Compound  System  Theory  d_H-As (new bond, final state) [Å]
otherwise clean AlAs(110)  reaction PHC(CH3)3* → PH* + H* + CH2C(CH3)2(g) (β-hydride elimination; the group's β H atom goes to a surface As atom that is bonded to its site) at two bonded surface atoms (Al-PHC(CH3)3 and As-H), 1.36 nm² cell  r2SCAN+rVV10  1.51